- CoPtPdNi intermetallic [#47]: vdW-DF-cx net magnetic moment μ 0.8 μB per atom
- gallium arsenide GaAs: GW (G0W0 from PBE) calculated band gap 0.6 eV [lab value: band gap 1.42 eV (cubic, direct)]
- Au8O3S [P-42m], +1.6% biaxial strain in the (001) plane, other dimensions held: PW91 electron effective mass m* 0.59 m0
- Nb3AsP2 [#5]: PET-OMAD-S (machine-learned potential) compression modulus 170 GPa